Simulation summary

compound; symmetry; system; functional; remark; result
BaAgAsSe3; P21/m; -; r²SCAN+SOC; doubtful: it includes the strain energy of another functional's geometry; heat of formation -0.84 eV/atom
MnP-type palladium monosilicide; Pnma; (100) in-plane biaxial strain of -3.6%, no out-of-plane cell relaxation; r2SCAN meta-GGA; -; "nearest-neighbor distance averaged over all atoms 2.408 Å; minimum first-shell distance around Si 2.408 Å; distance from Si to its farthest first-shell neighbor 2.687 Å"
AlB2N3; I-4m2; at 3 GPa; r2SCAN meta-GGA; -; change in cell volume -0.949 %
GaInPSb; P222₁; -; r2SCAN meta-GGA; -; heat of formation -0.25 eV/atom
PtTaTl; F4̄3m; -; WC; -; theoretical band-gap energy 1.00 eV
CoSnCl5F; P1; -; HSEsol; -; electron effective mass m* 0.62 m₀
F₆PbPd; R3̄m; -; DFT (PBEsol); doubtful: two programs disagree under PBEsol; min. optical phonon freq. at Γ (imag. as negative) -53.39 cm⁻¹
Al₃As₂InP₂; Amm2; -; DFT (PBEsol); -; theoretical band-gap energy 0.87 eV
CdKNaS₄Sn; I4̄; -; HSE06 hybrid DFT; doubtful: it includes the strain energy of another functional's geometry; mixing enthalpy with respect to I4̄ K₂CdSnS₄ and I4̄ Na₂CdSnS₄ -10.69 meV/atom
TaTiGeSi3; C2; -; PET-OMat-S (machine-learned potential); -; compression modulus 152 GPa
Al₅PtRu₄; P4/mmm; -; r²SCAN+rVV10; -; heat of formation -0.81 eV/atom
YTi2N3; I4/mmm; -; DFT (PBEsol); -; compression modulus 224 GPa